First-principles data

formula  space group  system  method  relative energy taking the P3m1 atomic ordering with 25% unlike-species pairs as zero [meV per atom]
TiSiC2  #156  P3m1 configuration, 12% heteroatomic pairs  DFT (PBE)  -27.86